DFT results

Q: What does optB88-vdW//rev-vdW-DF2 give for CH$_{2}$CO on the (100) surface of iridium (remark: the same calculation in rev-vdW-DF2 missed its lab check)?
A: The E$_{ad}$ (negative = bound) is -2.30 eV and the formation energy relative to CH$_{4}$(g), H$_{2}$O(g) and H$_{2}$(g) is 1.48 eV.

Q: What does r2SCAN+rVV10//rev-vdW-DF2 give for RuCp2 adsorbed on Ru(0001) precovered with 7.5 CO per nm² (slab area 1.59 × 10⁻¹⁴ cm² per cell) (remark: the same calculation in rev-vdW-DF2 missed its lab check on clean surfaces)?
A: The E$_{ad}$ (negative = bound) is -1.81 eV and the change in adsorbate binding energy from the clean surface (positive = weakened, negative = strengthened) is -0.38 eV.

Q: What does RPBE//rev-vdW-DF2 give for MoCp2Cl2 adsorbed on Mo(110) precovered with 1.7 (Cp) per nm² (slab area 1.75 × 10⁻¹⁴ cm² per cell) (remark: the same calculation in rev-vdW-DF2 missed its lab check on clean surfaces; an adsorbed state may be short-lived)?
A: The E$_{ad}$ (negative = bound) is -0.10 eV.

Task: estimate the RPBE//rev-vdW-DF2 result for Rh(C5H7O2)(CO)$_{2}$ adsorbed on Rh(211) with 5.6 preadsorbed Al per nm² (1.78 nm² cell, acac: acetylacetonate) (remark: the same calculation in rev-vdW-DF2 missed its lab check on clean surfaces; it may split as it lands).
Answer: E$_{ad}$ (negative = bound) -2.96 eV